Relaxed structures from a DFT study of Mn at the coincidence interface of Mo(110) with Ti(0001)

They can include metastable forms and reference structures, such as a clean host or a free molecule. Learned potentials proposed many of the starting structures, and made any amorphous part.

A periodic cell (MnMo89Ti56, net moment 2.3 μB), relaxed in r2SCAN with the first 29 atoms held:
146
Lattice="0 7.7175 0 -13.6428 0 0 -0.4604 0.2847 22.5876" pbc="T T T"
Ti -8.291 3.054 19.287
Ti -9.329 5.986 19.28
Ti -10.351 1.197 19.369
Ti -13.25 1.734 19.386
Ti -2.464 1.994 19.376
Ti -5.329 2.305 19.384
Ti -11.328 4.028 19.397
Ti -0.557 4.403 19.378
Ti -3.414 4.654 19.372
Ti -6.286 5.035 19.383
Ti -12.299 6.763 19.404
Ti -1.513 7.059 19.379
Ti -4.371 7.33 19.373
Ti -7.268 7.846 19.357
Mo -0.627 0.633 21.62
Mo -8.83 0.688 21.631
Mo -3.367 0.73 21.611
Mo -9.736 3.237 21.642
Mo -1.538 3.235 21.611
Mo -4.283 3.332 21.618
Mo -13.357 5.752 21.632
Mo -2.453 5.841 21.608
Mo -7.922 5.859 21.638
Mo -5.194 5.923 21.632
Mo -11.559 0.61 21.684
Mo -6.092 0.772 21.662
Mo -12.452 3.169 21.651
Mo -7.003 3.317 21.664
Mo -10.648 5.784 21.671
Mo -1.997 1.693 1.234
Mo -2.907 4.274 1.234
Mo -0.177 4.25 1.24
Mo -1.088 6.83 1.235
Mo -3.816 6.85 1.241
Mo -12.912 1.675 1.252
Mo -10.168 1.666 1.286
Mo -7.458 1.709 1.297
Mo -4.726 1.709 1.252
Mo -11.082 4.237 1.27
Mo -8.361 4.266 1.305
Mo -5.639 4.287 1.258
Mo -12 6.815 1.264
Mo -9.262 6.821 1.301
Mo -6.551 6.861 1.278
Mo -11.097 0.402 3.49
Mo -8.356 0.407 3.495
Mo -5.621 0.407 3.488
Mo -2.903 0.409 3.478
Mo -0.183 0.399 3.479
Mo -12.006 2.97 3.483
Mo -9.274 2.981 3.497
Mo -6.529 2.978 3.493
Mo -3.808 2.986 3.481
Mo -1.092 2.976 3.476
Mo -12.917 5.54 3.477
Mo -10.187 5.551 3.496
Mo -7.44 5.55 3.491
Mo -4.715 5.557 3.484
Mo -1.996 5.551 3.477
Mo -12.918 1.692 5.715
Mo -10.184 1.692 5.712
Mo -7.445 1.693 5.718
Mo -4.715 1.697 5.724
Mo -1.994 1.689 5.722
Mo -11.1 4.268 5.713
Mo -8.354 4.263 5.709
Mo -5.625 4.272 5.724
Mo -2.901 4.265 5.722
Mo -0.178 4.258 5.723
Mo -12.01 6.838 5.709
Mo -9.267 6.832 5.712
Mo -6.539 6.846 5.728
Mo -3.807 6.839 5.723
Mo -1.088 6.832 5.72
Mo -11.087 0.383 7.907
Mo -8.389 0.443 7.934
Mo -5.628 0.42 7.947
Mo -0.171 0.385 7.949
Mo -11.974 2.943 7.94
Mo -9.276 3.001 7.904
Mo -6.54 3.003 7.94
Mo -12.902 5.526 7.941
Mo -10.181 5.549 7.901
Mo -7.458 5.579 7.934
Mo -2.9 0.404 7.966
Mo -3.809 2.985 7.964
Mo -1.083 2.967 7.953
Mo -1.991 5.541 7.965
Mo -4.718 5.565 7.961
Mo -12.933 1.616 10.113
Mn -10.176 1.695 10.142
Mo -7.421 1.771 10.095
Mo -11.094 4.275 10.149
Mo -8.374 4.288 10.128
Mo -11.979 6.812 10.132
Mo -9.254 6.829 10.145
Mo -6.558 6.921 10.135
Mo -4.726 1.743 10.165
Mo -1.993 1.656 10.173
Mo -13.799 4.188 10.15
Mo -5.642 4.347 10.153
Mo -2.902 4.255 10.176
Mo -1.075 6.765 10.169
Mo -3.819 6.864 10.173
Ti -2.892 0.382 12.414
Ti -5.757 0.642 12.406
Ti -8.639 1.156 12.352
Ti -11.735 2.254 12.376
Ti -0.98 2.762 12.419
Ti -3.843 3.036 12.411
Ti -6.704 3.329 12.383
Ti -12.715 5.05 12.417
Ti -1.941 5.44 12.416
Ti -4.802 5.69 12.409
Ti -7.677 6.075 12.405
Ti -13.656 7.794 12.404
Ti -9.676 4.117 12.524
Ti -10.714 7.025 12.517
Ti -7.349 0.262 14.692
Ti -10.336 1.096 14.683
Ti -13.232 1.591 14.739
Ti -2.474 2.011 14.735
Ti -5.366 2.452 14.711
Ti -8.284 3.058 14.716
Ti -11.367 3.837 14.726
Ti -0.558 4.318 14.742
Ti -3.444 4.713 14.736
Ti -6.364 5.197 14.696
Ti -9.305 5.942 14.747
Ti -12.317 6.579 14.749
Ti -1.509 7.034 14.729
Ti -4.409 7.428 14.726
Ti -5.758 0.781 17.039
Ti -6.685 3.506 17.04
Ti -1.915 5.38 17.05
Ti -2.882 0.362 17.051
Ti -8.658 1.283 17.059
Ti -11.667 2.113 17.078
Ti -0.948 2.657 17.057
Ti -3.842 3.061 17.057
Ti -9.687 4.126 17.05
Ti -12.631 4.893 17.091
Ti -4.802 5.77 17.051
Ti -7.634 6.242 17.056
Ti -10.71 7.022 17.067
Ti -13.629 7.639 17.078

A periodic cell (MnMo89Ti56, net moment 2.4 μB), relaxed in r2SCAN with the first 29 atoms held:
146
Lattice="0 7.7175 0 -13.6428 0 0 -0.4604 0.2847 22.5876" pbc="T T T"
Ti -8.291 3.054 19.287
Ti -9.329 5.986 19.28
Ti -10.351 1.197 19.369
Ti -13.25 1.734 19.386
Ti -2.464 1.994 19.376
Ti -5.329 2.305 19.384
Ti -11.328 4.028 19.397
Ti -0.557 4.403 19.378
Ti -3.414 4.654 19.372
Ti -6.286 5.035 19.383
Ti -12.299 6.763 19.404
Ti -1.513 7.059 19.379
Ti -4.371 7.33 19.373
Ti -7.268 7.846 19.357
Mo -0.627 0.633 21.62
Mo -8.83 0.688 21.631
Mo -3.367 0.73 21.611
Mo -9.736 3.237 21.642
Mo -1.538 3.235 21.611
Mo -4.283 3.332 21.618
Mo -13.357 5.752 21.632
Mo -2.453 5.841 21.608
Mo -7.922 5.859 21.638
Mo -5.194 5.923 21.632
Mo -11.559 0.61 21.684
Mo -6.092 0.772 21.662
Mo -12.452 3.169 21.651
Mo -7.003 3.317 21.664
Mo -10.648 5.784 21.671
Mo -1.996 1.692 1.233
Mo -0.177 4.249 1.241
Mo -2.906 4.272 1.234
Mo -3.815 6.849 1.24
Mo -1.088 6.829 1.236
Mo -12.912 1.674 1.252
Mo -10.167 1.665 1.286
Mo -7.456 1.707 1.298
Mo -4.724 1.708 1.251
Mo -11.081 4.236 1.27
Mo -8.36 4.265 1.304
Mo -5.639 4.286 1.26
Mo -11.999 6.813 1.264
Mo -9.261 6.819 1.3
Mo -6.55 6.86 1.277
Mo -11.096 0.401 3.489
Mo -8.356 0.403 3.49
Mo -5.619 0.403 3.489
Mo -2.906 0.409 3.483
Mo -0.182 0.396 3.477
Mo -12.004 2.968 3.482
Mo -9.27 2.98 3.495
Mo -6.527 2.975 3.49
Mo -3.808 2.981 3.48
Mo -1.091 2.973 3.477
Mo -12.916 5.539 3.477
Mo -10.18 5.546 3.499
Mo -7.438 5.548 3.493
Mo -1.996 5.548 3.477
Mo -4.712 5.554 3.479
Mo -12.918 1.688 5.714
Mo -10.178 1.685 5.708
Mo -7.44 1.686 5.706
Mo -4.729 1.706 5.742
Mo -1.994 1.681 5.718
Mo -8.334 4.248 5.729
Mo -11.097 4.264 5.708
Mo -5.62 4.274 5.713
Mo -2.903 4.261 5.72
Mo -0.182 4.254 5.717
Mo -12.009 6.832 5.711
Mo -9.265 6.832 5.707
Mo -6.532 6.839 5.716
Mo -3.806 6.834 5.722
Mo -1.089 6.827 5.72
Mo -11.077 0.38 7.906
Mo -8.352 0.449 7.912
Mo -5.625 0.405 7.945
Mo -0.171 0.385 7.948
Mo -11.986 2.949 7.922
Mo -9.286 2.987 7.898
Mn -6.535 2.991 7.927
Mo -12.898 5.52 7.94
Mo -10.168 5.547 7.894
Mo -7.457 5.582 7.922
Mo -2.907 0.391 7.963
Mo -3.794 2.978 7.957
Mo -1.085 2.958 7.956
Mo -4.735 5.53 7.954
Mo -1.992 5.54 7.964
Mo -12.904 1.608 10.118
Mo -7.439 1.734 10.106
Mo -4.749 1.76 10.136
Mo -13.808 4.172 10.147
Mo -11.076 4.233 10.143
Mo -8.321 4.288 10.082
Mo -11.996 6.777 10.12
Mo -9.257 6.842 10.145
Mo -6.539 6.92 10.126
Mo -10.162 1.684 10.156
Mo -1.993 1.651 10.173
Mo -5.639 4.343 10.152
Mo -2.906 4.256 10.172
Mo -1.075 6.767 10.165
Mo -3.819 6.859 10.174
Ti -2.896 0.392 12.407
Ti -5.751 0.662 12.392
Ti -8.666 1.212 12.44
Ti -11.727 2.246 12.43
Ti -0.987 2.764 12.413
Ti -3.849 3.047 12.402
Ti -6.706 3.351 12.375
Ti -12.708 5.052 12.406
Ti -1.94 5.445 12.414
Ti -4.798 5.714 12.42
Ti -7.682 6.088 12.384
Ti -13.67 7.786 12.405
Ti -9.676 4.121 12.484
Ti -10.711 7.047 12.495
Ti -7.325 0.261 14.698
Ti -10.353 1.087 14.729
Ti -13.249 1.597 14.742
Ti -2.48 2.018 14.731
Ti -5.384 2.46 14.7
Ti -8.298 3.09 14.712
Ti -11.359 3.852 14.732
Ti -0.557 4.322 14.735
Ti -3.443 4.72 14.735
Ti -6.369 5.205 14.693
Ti -9.318 5.965 14.73
Ti -12.32 6.586 14.744
Ti -1.519 7.036 14.729
Ti -4.407 7.448 14.726
Ti -5.755 0.787 17.043
Ti -6.683 3.512 17.039
Ti -4.804 5.78 17.05
Ti -2.881 0.367 17.053
Ti -8.655 1.291 17.063
Ti -11.673 2.123 17.087
Ti -0.953 2.664 17.058
Ti -3.847 3.064 17.053
Ti -9.691 4.139 17.05
Ti -12.637 4.899 17.091
Ti -1.915 5.384 17.05
Ti -7.64 6.247 17.051
Ti -10.713 7.021 17.07
Ti -13.627 7.646 17.077

A slab (MnMo89Ti56, net moment 18.3 μB), relaxed in r2SCAN with the first 29 atoms held:
146
Lattice="0 7.7175 0 -13.6428 0 0 0 0 33.23" pbc="T T F"
Ti -8.291 3.054 13.339
Ti -9.329 5.986 13.331
Ti -7.268 0.128 13.408
Ti -10.351 1.197 13.42
Ti -13.25 1.734 13.438
Ti -2.464 1.994 13.427
Ti -5.329 2.305 13.435
Ti -11.328 4.028 13.448
Ti -0.557 4.403 13.429
Ti -3.414 4.654 13.423
Ti -6.286 5.035 13.434
Ti -1.513 7.059 13.43
Ti -4.371 7.33 13.424
Ti -12.299 6.763 13.455
Mo -11.559 0.61 15.735
Mo -0.627 0.633 15.671
Mo -8.83 0.688 15.682
Mo -3.367 0.73 15.662
Mo -6.092 0.772 15.713
Mo -12.452 3.169 15.702
Mo -9.736 3.237 15.693
Mo -1.538 3.235 15.662
Mo -7.003 3.317 15.715
Mo -4.283 3.332 15.669
Mo -13.357 5.752 15.683
Mo -10.648 5.784 15.722
Mo -2.453 5.841 15.659
Mo -7.922 5.859 15.689
Mo -5.194 5.923 15.683
Ti -2.857 0.349 6.503
Ti -5.78 0.862 6.513
Ti -8.701 1.429 6.549
Ti -0.896 2.569 6.522
Ti -3.825 3.093 6.499
Ti -6.754 3.616 6.519
Ti -12.594 4.78 6.543
Ti -1.878 5.317 6.513
Ti -4.801 5.834 6.506
Ti -7.73 6.38 6.531
Ti -13.567 7.537 6.534
Ti -11.616 2.015 6.558
Ti -9.665 4.198 6.571
Ti -10.637 6.966 6.573
Ti -7.368 0.35 8.717
Ti -13.229 1.519 8.728
Ti -2.498 2.033 8.696
Ti -5.404 2.55 8.691
Ti -8.333 3.115 8.738
Ti -11.29 3.731 8.743
Ti -0.559 4.268 8.715
Ti -3.47 4.771 8.698
Ti -6.39 5.308 8.698
Ti -12.261 6.486 8.735
Ti -1.532 7.011 8.701
Ti -4.439 7.516 8.696
Ti -10.302 0.97 8.756
Ti -9.314 5.906 8.755
Ti -2.875 0.359 11.104
Ti -5.751 0.8 11.102
Ti -0.944 2.637 11.117
Ti -3.838 3.067 11.106
Ti -6.683 3.529 11.103
Ti -9.686 4.138 11.144
Ti -1.909 5.364 11.108
Ti -4.797 5.788 11.105
Ti -7.644 6.262 11.125
Ti -13.612 7.615 11.134
Ti -8.659 1.305 11.153
Ti -11.665 2.091 11.158
Ti -12.628 4.867 11.15
Ti -10.7 6.996 11.152
Mo -10.631 1.949 17.926
Mo -13.371 1.958 17.889
Mo -7.921 1.992 17.935
Mo -5.189 1.993 17.886
Mo -2.457 1.977 17.868
Mo -11.541 4.519 17.907
Mo -8.824 4.549 17.942
Mo -0.637 4.533 17.876
Mo -6.102 4.574 17.897
Mo -3.367 4.557 17.866
Mo -12.461 7.096 17.904
Mo -9.725 7.104 17.94
Mo -7.017 7.145 17.911
Mo -4.278 7.134 17.875
Mo -1.549 7.113 17.869
Mo -11.558 0.685 20.129
Mo -8.82 0.688 20.135
Mo -6.085 0.69 20.125
Mo -3.363 0.695 20.113
Mo -0.643 0.683 20.113
Mo -12.469 3.255 20.125
Mo -9.736 3.264 20.137
Mo -6.996 3.261 20.129
Mo -4.273 3.269 20.112
Mo -1.553 3.258 20.113
Mo -13.373 5.825 20.112
Mo -10.649 5.835 20.134
Mo -7.906 5.832 20.133
Mo -5.183 5.84 20.111
Mo -2.457 5.835 20.111
Mo -13.374 1.971 22.349
Mo -2.457 1.976 22.344
Mo -3.367 4.552 22.346
Mo -1.547 7.116 22.347
Mo -10.644 1.972 22.356
Mo -7.911 1.978 22.355
Mo -5.182 1.98 22.351
Mo -11.556 4.544 22.357
Mo -8.823 4.549 22.355
Mo -0.643 4.544 22.351
Mo -6.085 4.551 22.36
Mo -12.472 7.118 22.359
Mo -9.732 7.118 22.356
Mo -7 7.124 22.357
Mo -4.27 7.124 22.351
Mo -11.554 0.683 24.582
Mo -8.824 0.691 24.594
Mo -6.093 0.695 24.592
Mo -3.371 0.679 24.567
Mo -0.66 0.7 24.611
Mo -12.462 3.257 24.592
Mo -9.732 3.26 24.594
Mo -7.002 3.269 24.583
Mo -4.253 3.251 24.611
Mo -1.542 3.272 24.567
Mo -13.371 5.831 24.587
Mo -10.647 5.834 24.592
Mo -7.909 5.835 24.593
Mo -5.184 5.837 24.587
Mo -2.457 5.834 24.59
Mo -13.307 1.958 26.711
Mo -10.645 1.976 26.719
Mo -7.912 1.976 26.719
Mo -5.25 1.992 26.71
Mo -8.818 4.534 26.71
Mo -0.666 4.521 26.704
Mo -11.56 4.558 26.707
Mo -6.087 4.554 26.723
Mo -3.41 4.602 26.71
Mo -12.47 7.114 26.723
Mo -9.739 7.136 26.71
Mo -6.996 7.11 26.707
Mo -4.247 7.148 26.704
Mo -1.502 7.067 26.71
Mn -2.456 1.976 26.837

A slab (MnMo89Ti56, net moment 18.2 μB), relaxed in r2SCAN with the first 29 atoms held:
146
Lattice="0 7.7175 0 -13.6428 0 0 0 0 33.23" pbc="T T F"
Ti -8.291 3.054 13.339
Ti -9.329 5.986 13.331
Ti -7.268 0.128 13.408
Ti -10.351 1.197 13.42
Ti -13.25 1.734 13.438
Ti -2.464 1.994 13.427
Ti -5.329 2.305 13.435
Ti -11.328 4.028 13.448
Ti -0.557 4.403 13.429
Ti -3.414 4.654 13.423
Ti -6.286 5.035 13.434
Ti -1.513 7.059 13.43
Ti -4.371 7.33 13.424
Ti -12.299 6.763 13.455
Mo -11.559 0.61 15.735
Mo -0.627 0.633 15.671
Mo -8.83 0.688 15.682
Mo -3.367 0.73 15.662
Mo -6.092 0.772 15.713
Mo -12.452 3.169 15.702
Mo -9.736 3.237 15.693
Mo -1.538 3.235 15.662
Mo -7.003 3.317 15.715
Mo -4.283 3.332 15.669
Mo -13.357 5.752 15.683
Mo -10.648 5.784 15.722
Mo -2.453 5.841 15.659
Mo -7.922 5.859 15.689
Mo -5.194 5.923 15.683
Ti -2.84 0.365 6.503
Ti -5.764 0.88 6.512
Ti -8.685 1.448 6.548
Ti -0.88 2.587 6.522
Ti -3.808 3.11 6.498
Ti -6.738 3.634 6.518
Ti -12.577 4.798 6.543
Ti -1.861 5.334 6.512
Ti -4.785 5.852 6.505
Ti -7.714 6.398 6.531
Ti -13.551 7.555 6.533
Ti -11.599 2.033 6.558
Ti -9.649 4.217 6.571
Ti -10.62 6.985 6.573
Ti -7.354 0.366 8.716
Ti -13.215 1.534 8.727
Ti -2.484 2.048 8.695
Ti -5.39 2.566 8.69
Ti -8.319 3.131 8.737
Ti -11.276 3.746 8.742
Ti -0.545 4.283 8.715
Ti -3.456 4.786 8.697
Ti -6.375 5.323 8.697
Ti -12.247 6.501 8.734
Ti -1.517 7.025 8.701
Ti -4.425 7.531 8.695
Ti -10.288 0.987 8.756
Ti -9.3 5.921 8.755
Ti -2.868 0.366 11.104
Ti -5.745 0.806 11.102
Ti -0.938 2.645 11.117
Ti -3.832 3.073 11.105
Ti -6.676 3.535 11.102
Ti -9.68 4.145 11.143
Ti -1.904 5.371 11.108
Ti -4.79 5.794 11.104
Ti -7.637 6.269 11.125
Ti -13.607 7.623 11.134
Ti -8.652 1.312 11.152
Ti -11.658 2.098 11.157
Ti -12.622 4.875 11.15
Ti -10.695 7.003 11.151
Mo -10.63 1.949 17.926
Mo -13.372 1.956 17.889
Mo -7.923 1.989 17.933
Mo -5.19 1.992 17.885
Mo -2.458 1.975 17.867
Mo -11.544 4.518 17.908
Mo -8.826 4.547 17.944
Mo -0.637 4.532 17.875
Mo -6.105 4.571 17.895
Mo -3.37 4.556 17.867
Mo -12.461 7.096 17.901
Mo -9.725 7.102 17.941
Mo -7.016 7.143 17.913
Mo -4.28 7.134 17.875
Mo -1.548 7.11 17.87
Mo -11.562 0.681 20.125
Mo -8.823 0.684 20.136
Mo -6.094 0.692 20.129
Mo -3.366 0.691 20.108
Mo -0.644 0.682 20.113
Mo -12.468 3.252 20.122
Mo -9.737 3.261 20.137
Mo -6.998 3.258 20.13
Mo -4.275 3.267 20.112
Mo -1.553 3.257 20.109
Mo -13.373 5.819 20.123
Mo -10.65 5.833 20.135
Mo -7.907 5.831 20.13
Mo -5.183 5.837 20.116
Mo -2.46 5.833 20.106
Mo -13.374 1.969 22.347
Mo -10.646 1.967 22.346
Mo -2.458 1.974 22.349
Mo -8.826 4.549 22.345
Mo -3.368 4.543 22.348
Mo -0.643 4.546 22.346
Mo -4.275 7.119 22.347
Mo -1.552 7.115 22.346
Mo -7.928 1.982 22.37
Mo -5.184 1.972 22.35
Mo -11.544 4.534 22.37
Mo -6.098 4.549 22.354
Mo -12.468 7.116 22.351
Mo -9.736 7.116 22.354
Mo -7.005 7.119 22.355
Mo -11.538 0.708 24.587
Mo -8.827 0.683 24.592
Mo -6.1 0.684 24.587
Mo -3.368 0.688 24.589
Mo -0.637 0.681 24.591
Mo -12.468 3.256 24.585
Mn -9.737 3.258 24.556
Mo -7.004 3.261 24.587
Mo -4.282 3.258 24.589
Mo -1.546 3.257 24.587
Mo -13.37 5.831 24.584
Mo -10.647 5.833 24.59
Mo -7.935 5.809 24.589
Mo -5.191 5.834 24.593
Mo -2.46 5.828 24.588
Mo -10.664 1.945 26.727
Mo -13.36 1.952 26.715
Mo -7.953 1.993 26.663
Mo -5.196 1.968 26.71
Mo -2.456 1.974 26.709
Mo -11.522 4.522 26.663
Mo -3.371 4.539 26.709
Mo -0.633 4.547 26.71
Mo -8.812 4.573 26.726
Mo -6.113 4.563 26.715
Mo -12.462 7.115 26.718
Mo -9.738 7.118 26.72
Mo -7.011 7.118 26.718
Mo -4.28 7.118 26.713
Mo -1.547 7.114 26.713

A slab (MnMo90Ti56, net moment 11.8 μB), relaxed in r2SCAN with the first 29 atoms held:
147
Lattice="0 7.7175 0 -13.6428 0 0 0 0 33.23" pbc="T T F"
Ti -8.291 3.054 13.339
Ti -9.329 5.986 13.331
Ti -7.268 0.128 13.408
Ti -10.351 1.197 13.42
Ti -13.25 1.734 13.438
Ti -2.464 1.994 13.427
Ti -5.329 2.305 13.435
Ti -11.328 4.028 13.448
Ti -0.557 4.403 13.429
Ti -3.414 4.654 13.423
Ti -6.286 5.035 13.434
Ti -1.513 7.059 13.43
Ti -4.371 7.33 13.424
Ti -12.299 6.763 13.455
Mo -11.559 0.61 15.735
Mo -0.627 0.633 15.671
Mo -8.83 0.688 15.682
Mo -3.367 0.73 15.662
Mo -6.092 0.772 15.713
Mo -12.452 3.169 15.702
Mo -9.736 3.237 15.693
Mo -1.538 3.235 15.662
Mo -7.003 3.317 15.715
Mo -4.283 3.332 15.669
Mo -13.357 5.752 15.683
Mo -10.648 5.784 15.722
Mo -2.453 5.841 15.659
Mo -7.922 5.859 15.689
Mo -5.194 5.923 15.683
Mn -10.279 4.942 4.752
Ti -2.882 0.353 6.498
Ti -5.802 0.861 6.542
Ti -8.69 1.443 6.496
Ti -11.571 2.195 6.516
Ti -0.857 2.581 6.527
Ti -3.797 3.107 6.462
Ti -6.786 3.626 6.475
Ti -1.851 5.347 6.507
Ti -4.863 5.838 6.526
Ti -7.884 6.303 6.485
Ti -13.53 7.581 6.477
Ti -12.537 4.821 6.564
Ti -10.641 6.994 6.694
Ti -9.664 4.164 7.004
Ti -7.383 0.297 8.696
Ti -13.186 1.501 8.707
Ti -2.487 2.045 8.668
Ti -5.358 2.59 8.658
Ti -0.588 4.287 8.725
Ti -3.465 4.786 8.669
Ti -6.471 5.301 8.684
Ti -1.508 7.044 8.667
Ti -4.43 7.517 8.704
Ti -10.296 1.135 8.78
Ti -12.308 6.508 8.767
Ti -8.172 3.01 8.868
Ti -11.443 3.753 8.904
Ti -9.307 6.017 8.954
Ti -2.878 0.368 11.101
Ti -5.754 0.817 11.091
Ti -8.647 1.234 11.15
Ti -0.938 2.646 11.1
Ti -3.818 3.072 11.099
Ti -6.63 3.524 11.116
Ti -9.678 4.086 11.103
Ti -1.928 5.38 11.102
Ti -4.794 5.783 11.099
Ti -7.587 6.248 11.143
Ti -10.769 7.026 11.148
Ti -0.012 7.624 11.128
Ti -11.708 2.082 11.166
Ti -12.672 4.899 11.169
Mo -10.629 1.949 17.925
Mo -13.37 1.957 17.889
Mo -7.923 1.991 17.934
Mo -5.19 1.994 17.886
Mo -2.457 1.976 17.866
Mo -11.542 4.519 17.91
Mo -8.824 4.548 17.943
Mo -0.636 4.533 17.875
Mo -6.104 4.572 17.895
Mo -3.368 4.557 17.867
Mo -12.459 7.097 17.902
Mo -9.724 7.103 17.941
Mo -7.016 7.144 17.914
Mo -4.279 7.134 17.874
Mo -1.547 7.112 17.869
Mo -11.558 0.685 20.131
Mo -8.821 0.688 20.137
Mo -6.088 0.692 20.124
Mo -3.365 0.694 20.108
Mo -0.642 0.682 20.112
Mo -12.466 3.253 20.123
Mo -9.736 3.263 20.138
Mo -6.996 3.261 20.131
Mo -4.273 3.269 20.111
Mo -1.551 3.259 20.108
Mo -13.375 5.824 20.117
Mo -10.649 5.833 20.136
Mo -7.907 5.832 20.136
Mo -5.181 5.841 20.116
Mo -2.457 5.835 20.106
Mo -2.457 1.975 22.346
Mo -3.364 4.548 22.345
Mo -0.641 4.548 22.347
Mo -4.273 7.12 22.347
Mo -1.55 7.12 22.346
Mo -13.376 1.975 22.35
Mo -10.644 1.974 22.361
Mo -7.912 1.975 22.36
Mo -5.181 1.975 22.352
Mo -11.555 4.546 22.36
Mo -8.822 4.547 22.36
Mo -6.091 4.548 22.356
Mo -12.466 7.12 22.355
Mo -9.733 7.119 22.361
Mo -7.002 7.121 22.359
Mo -11.556 0.689 24.595
Mo -8.823 0.689 24.599
Mo -6.09 0.688 24.594
Mo -3.365 0.689 24.588
Mo -0.64 0.689 24.589
Mo -12.466 3.262 24.593
Mo -9.734 3.261 24.599
Mo -7 3.261 24.596
Mo -4.273 3.261 24.59
Mo -1.549 3.261 24.587
Mo -13.375 5.834 24.591
Mo -10.646 5.834 24.597
Mo -7.911 5.834 24.598
Mo -5.181 5.833 24.592
Mo -2.457 5.834 24.587
Mo -13.375 1.978 26.719
Mo -10.645 1.978 26.72
Mo -7.912 1.972 26.72
Mo -5.182 1.972 26.718
Mo -2.456 1.975 26.718
Mo -8.823 4.547 26.719
Mo -6.091 4.544 26.719
Mo -3.364 4.546 26.718
Mo -11.556 4.55 26.72
Mo -0.641 4.55 26.718
Mo -12.466 7.123 26.719
Mo -9.734 7.122 26.72
Mo -7.001 7.117 26.72
Mo -4.272 7.117 26.718
Mo -1.549 7.122 26.718

A slab (MnMo90Ti56, net moment 19 μB), relaxed in r2SCAN with the first 29 atoms held:
147
Lattice="0 7.7175 0 -13.6428 0 0 0 0 33.23" pbc="T T F"
Ti -8.291 3.054 13.339
Ti -9.329 5.986 13.331
Ti -7.268 0.128 13.408
Ti -10.351 1.197 13.42
Ti -13.25 1.734 13.438
Ti -2.464 1.994 13.427
Ti -5.329 2.305 13.435
Ti -11.328 4.028 13.448
Ti -0.557 4.403 13.429
Ti -3.414 4.654 13.423
Ti -6.286 5.035 13.434
Ti -1.513 7.059 13.43
Ti -4.371 7.33 13.424
Ti -12.299 6.763 13.455
Mo -11.559 0.61 15.735
Mo -0.627 0.633 15.671
Mo -8.83 0.688 15.682
Mo -3.367 0.73 15.662
Mo -6.092 0.772 15.713
Mo -12.452 3.169 15.702
Mo -9.736 3.237 15.693
Mo -1.538 3.235 15.662
Mo -7.003 3.317 15.715
Mo -4.283 3.332 15.669
Mo -13.357 5.752 15.683
Mo -10.648 5.784 15.722
Mo -2.453 5.841 15.659
Mo -7.922 5.859 15.689
Mo -5.194 5.923 15.683
Ti -2.851 0.346 6.503
Ti -5.775 0.86 6.512
Ti -8.695 1.427 6.549
Ti -0.891 2.567 6.522
Ti -3.82 3.09 6.499
Ti -6.749 3.615 6.519
Ti -12.588 4.778 6.544
Ti -1.872 5.314 6.512
Ti -4.796 5.832 6.506
Ti -7.724 6.378 6.532
Ti -13.562 7.535 6.534
Ti -11.61 2.012 6.558
Ti -9.66 4.197 6.571
Ti -10.631 6.965 6.572
Ti -7.362 0.348 8.718
Ti -13.224 1.517 8.728
Ti -2.493 2.031 8.696
Ti -5.4 2.549 8.691
Ti -8.328 3.113 8.738
Ti -11.285 3.729 8.743
Ti -0.554 4.266 8.715
Ti -3.465 4.77 8.698
Ti -6.384 5.306 8.699
Ti -12.256 6.485 8.735
Ti -1.527 7.008 8.702
Ti -4.434 7.515 8.696
Ti -10.297 0.969 8.756
Ti -9.31 5.904 8.756
Ti -2.874 0.357 11.104
Ti -5.75 0.798 11.102
Ti -0.943 2.635 11.118
Ti -3.837 3.065 11.106
Ti -6.681 3.527 11.103
Ti -9.685 4.135 11.145
Ti -1.909 5.362 11.108
Ti -4.795 5.786 11.105
Ti -7.642 6.26 11.126
Ti -13.613 7.612 11.135
Ti -8.658 1.303 11.153
Ti -11.664 2.087 11.158
Ti -12.627 4.864 11.151
Ti -10.7 6.993 11.151
Mo -10.629 1.949 17.925
Mo -13.37 1.957 17.888
Mo -7.923 1.991 17.934
Mo -5.19 1.993 17.886
Mo -2.458 1.977 17.867
Mo -11.542 4.519 17.91
Mo -8.825 4.548 17.943
Mo -0.636 4.532 17.876
Mo -6.104 4.572 17.896
Mo -3.369 4.557 17.867
Mo -12.458 7.097 17.902
Mo -9.724 7.103 17.941
Mo -7.016 7.143 17.914
Mo -4.278 7.134 17.875
Mo -1.547 7.112 17.87
Mo -11.559 0.682 20.132
Mo -8.821 0.688 20.139
Mo -6.087 0.692 20.124
Mo -3.365 0.692 20.109
Mo -0.644 0.679 20.112
Mo -12.466 3.252 20.125
Mo -9.735 3.263 20.139
Mo -6.994 3.262 20.131
Mo -4.272 3.269 20.112
Mo -1.551 3.256 20.108
Mo -13.375 5.822 20.119
Mo -10.648 5.833 20.136
Mo -7.906 5.832 20.137
Mo -5.18 5.841 20.118
Mo -2.458 5.833 20.108
Mo -2.455 1.973 22.348
Mo -3.364 4.546 22.347
Mo -0.643 4.548 22.347
Mo -4.272 7.12 22.349
Mo -1.55 7.119 22.346
Mo -13.376 1.974 22.35
Mo -10.644 1.972 22.361
Mo -7.911 1.974 22.36
Mo -5.182 1.975 22.354
Mo -11.555 4.545 22.36
Mo -8.821 4.546 22.36
Mo -6.089 4.547 22.356
Mo -12.466 7.118 22.355
Mo -9.732 7.118 22.362
Mo -6.999 7.118 22.359
Mo -11.555 0.691 24.588
Mo -8.813 0.702 24.578
Mo -6.091 0.689 24.594
Mo -3.362 0.687 24.592
Mo -0.635 0.678 24.593
Mo -12.474 3.246 24.573
Mo -9.735 3.256 24.592
Mo -7.005 3.269 24.6
Mo -4.275 3.26 24.594
Mo -1.547 3.257 24.587
Mo -13.378 5.831 24.59
Mo -10.645 5.832 24.588
Mo -7.906 5.834 24.597
Mo -5.181 5.833 24.593
Mo -2.456 5.831 24.588
Mo -13.371 1.972 26.711
Mo -10.644 1.976 26.737
Mo -7.916 1.976 26.712
Mo -5.18 1.972 26.72
Mo -2.457 1.971 26.72
Mo -11.567 4.526 26.725
Mo -6.095 4.549 26.727
Mo -3.361 4.543 26.721
Mo -0.647 4.558 26.73
Mo -9.721 7.143 26.723
Mo -6.994 7.105 26.732
Mo -4.274 7.117 26.721
Mo -1.544 7.114 26.726
Mo -8.835 4.56 26.769
Mo -12.451 7.106 26.768
Mn -10.637 5.832 28.794
